Simulation summary

Within r2SCAN+rVV10, orthorhombic FeAl3Si2(001) grown on tetragonal GeO2(110) (remark: this method failed a lab check: work of separation) is found to have a work of separation W_sep of 2.48 J/m².

hexagonal Sm(0001) grown on cubic TaN(100) was studied in r2SCAN+rVV10, where its work of separation W_sep equals 2.75 J/m², its smallest cross-interface atomic separation equals 2.30 Å and its V_CPD equals 0.285 eV.

Within r2SCAN+rVV10 with HSE06 band edges, hexagonal WC(10-10) on top of cubic PbTiO3(100) (remark: this method failed a lab check: a barrier's change between two metals on one substrate) is found to have an electron barrier height of 1.71 eV and a hole barrier height of 0.997 eV.

Within r2SCAN+rVV10 with HSE06 band edges, Fm-3m Al(110) on P21/c Pb2O3(100) (remark: this method failed a lab check: a barrier's change between two metals on one substrate) is found to have an electron barrier height of 0.150 eV and a hole barrier height of 1.84 eV.

Within r2SCAN+rVV10, R-3c Fe2O3(10-11) on Fm-3m YN(100) is found to have a work of separation W_sep of 1.66 J/m², a smallest cross-interface atomic separation of 1.94 Å and an interface dipole (ID) of 1.79 eV.

F-43m CdS(110) on Pnma SnS(100) was studied in r2SCAN+rVV10 with HSE06 band edges, where its barrier height for holes going from CdS to SnS equals -1.29 eV and its barrier height for electrons going from SnS to CdS equals -0.406 eV. When the interface of SnS with CdS is measured, the valence band offset is 1.34 eV (SnS's edge is the higher, film, electrodeposited SnS on chemical bath CdS, XPS) and the conduction band offset is 0.24 eV (SnS's edge is the higher, film, electrodeposited SnS; from valence offset and gaps, XPS).

Within r2SCAN+rVV10 with HSE06 band edges, Fm-3m Al(110) on Cm InGa3N4(010) [wurtzite (11-20)] (remark: this method failed a lab check: a barrier's change between two metals on one substrate) is found to have an electron barrier height of 0.183 eV and a hole barrier height of 2.00 eV.

Within r2SCAN+rVV10, Fm-3m Al(111) on Fm-3m ZrB12(110) is found to have a work of separation W_sep of 2.56 J/m², a smallest cross-interface atomic separation of 2.20 Å and a V_CPD of -0.0993 eV.